Simulation summary

A two-dimensional structure of monoclinic BiInSb4Te9 (space group Cm) (2 monolayers) was studied in PET-MAD-S 1.6+D3(BJ) (machine-learned potential), where its cleaving energy equals 0.36 J/m². Within r²SCAN+rVV10, a sheet of r-BN (space group R3m) (4 layers) is found to have a cleaving energy of 0.41 J/m².